compound	system	method	remark	result
otherwise H-covered GaN(0001)	reaction GaCH3(g) + NH2* → NH(GaH(CH3))* (insertion in a surface bond) at a surface Ga atom, H on three top atoms in four, a neighbouring Ga bears H, 1.05 nm² cell	transition-state theory on rev-vdW-DF2//r2SCAN+rVV10	not checked against measurements; a higher saddle may lie on the way; the surface rearranged as it relaxed	log10(rate/s⁻¹) per free site from the gas at 1 Torr, 900 °C 2.9; log10(rate/s⁻¹) per free site from the gas at 1 Torr, 1100 °C 2.8; log10 k (s⁻¹) for barrier crossing from the adsorbed state, 700 °C 1.5; log10 k (s⁻¹) for barrier crossing from the adsorbed state, 900 °C 3.4; log10 k (s⁻¹) for barrier crossing from the adsorbed state, 1100 °C 4.8
gas-phase proton-transfer reaction InF3 + HCOOH → In(HCOO)F2 + HF	-	CCSD(T)//ωB97X-D3(BJ)	-	ΔHr(T = 298 K) -74.5 kJ mol⁻¹
tetragonal P42/nmc Hf0.5Zr0.5O2 with Y and Ta substituting 3.12% and 3.12% of the cations, respectively	cell and ions relaxed to zero stress, single Hf15Zr15YTaO64 SQS cell	DFT-LDA	the same calculation in r2SCAN+rVV10 missed its lab check	E − E_Pca2_1 34.9 meV per formula unit
clean (10-10) surface of GaN	neutral Be atom on Ga's site, 1.32 nm² surface cell	r2SCAN+rVV10	this method missed its lab check; a carrier lies partly on the slab's underside; may include the trapping of the dopant's carrier	segregation energy from the 6th layer to the outermost layer, negative when segregation is favoured -1.57 eV; energy change on moving the atom from the sixth layer to the second layer -0.35 eV; E(layer 3) − E(layer 6) -0.38 eV; segregation energy from layer 6 to layer 4, negative if favorable -0.08 eV